We ran PET-OMAD-S (machine-learned potential) on In₆P₂As₃Sb (Cm, no. 8) and found that its atomic volume is 28 Å3/atom.
We ran PBE on the cobalt nickel silicide Co₂NiSi₆ (I4/mmm, no. 139) (+0.8% equibiaxial strain in (110)) and found that its calculated band gap is 0.0 eV.
We ran r2SCAN on YSc2In2N5 (Amm2) and found that its atomic volume is 13 Å3/atom.
We ran PBE+D3(BJ) on the calcium tin zinc oxide CaSn₂ZnO₄ (I4mm, no. 107) (-1% equibiaxial strain in (001)) and found that its strain along the (001) plane normal is 1.355 %.
When the Eu-Nd-Co-Ga compound Eu₂NdCo₃Ga (Cmcm, no. 63) is calculated with PBE+U, the E_form is -0.1 eV per atom.
We ran LDA+U on BaFe2NbO6 (R3) and found that its magnetic moment is 0.1 μB per atom.
When ordered SnGe₀.₅Si₁.₅N₄ (Pm, no. 6) (uniaxially strained by -1.2% along [001]) is calculated with PBE (remark: doubtful), the harmonic mean of the directional hole effective masses is 1.990 m_e.
We ran PBEsol on Pd3Au2CoSn2 (Pmm2) (remark: not the ground state) and found that its E_form is -0.2 eV per atom.